Sn (tin) (P6₃/mmc) was studied in MS2 (remark: doubtful), where its density of states within about 0.4 eV of the Fermi level equals 0.580 states/eV per atom.